First-principles data

| Crystal | System | Method | Share of the mode's kinetic energy (on an O 1.30 Å from the defect's C) | Share of the mode's kinetic energy (on an O 1.29 Å from the defect's C, the higher in share of 2 such) | Share of the mode's kinetic energy (on an O 1.29 Å from the defect's C, the lower in share of 2 such) |
|---|---|---|---|---|---|
| corundum (alumina) | defect pair of a vacancy on the oxygen sublattice and carbon incorporated on the aluminum sublattice, charge +3, C1 symmetry, local vibrational mode: the 3rd highest of 3, mostly of atoms other than the defect's C | DFT (r2SCAN) | 0.34 | 0.33 | 0.32 |